Sn2S2SeTe (space group P1, #1), neutral missing selenium atom (V_Se) (site 1 of 2), 24-atom cell by rVV10 => density of electronic states g(E) within roughly 0.4 eV on either side of the Fermi level 0.333 states/eV per atom
Cs2CuF6 (space group Fm-3m, #225), oxygen substitutional on fluorine (O_F), 16.7% O by PBE (remark: doubtful) => density of electronic states g(E) within roughly 0.4 eV on either side of the Fermi level 0.646 states/eV per atom, spin polarization around the Fermi energy -39.05 %
CaCoAuAl9 (space group P-6m2) by r²SCAN => density of electronic states g(E) within roughly 0.4 eV on either side of the Fermi level 0.329 states/eV per atom
MgCu2-type ScNi2, hafnium substitutional on scandium (Hf_Sc), 1 in 8 by PBEsol => density of electronic states g(E) within roughly 0.4 eV on either side of the Fermi level 0.773 states/eV per atom